DFT results

RPBE//rev-vdW-DF2 predicts that the elementary step Al(CH3)2BrCl* + * → Al(CH3)2Cl* + Br* on Al3Ta(110) with Al termination (remark: this method puts whole depositions too far uphill) has a ΔE_r (each adsorbed species calculated separately) of -0.09 eV.

r²SCAN+rVV10//rev-vdW-DF2 gives the reaction CH3I* → CH3* + I* on Cu(111) (remark: not checked against measurements) a ΔE_r (each adsorbed species calculated separately) of -1.35 eV.